| Crystal | Space group | Case | Functional | Theoretical bandgap energy [eV] |
|---|---|---|---|---|
| Cu3La2Si | P6_3/mmc, hexagonal | (10-10) surface plane, film thickness 9.5 Å | HSE06 | 0.00 |